First-principles data

## In(SH)⁺ + SH + 2e⁻ channel in electron ionization of gas-phase In(SH)₂
ωB97M-V//ωB97X-D3(BJ) results
remark: not checked against measurements
0 K thermochemical threshold energy: 9.93 eV

## the gas-phase dissociative electron attachment e⁻ + SbO2(OH) → SbO2 + OH⁻
r2SCAN-D4//ωB97X-D3(BJ) results
remark: not checked against measurements
0 K thermochemical threshold energy: 1.10 eV